At the DFT (r2SCAN) level, Mg5CuAg4 (space group P4/mmm) shows a mean atoms-in-molecules (AIM) basin volume for Mg of 6.2 Å^3, a mean atoms-in-molecules (AIM) basin volume for Cu of 26.1 Å^3 and a mean atoms-in-molecules (AIM) basin volume for Ag of 29.4 Å^3.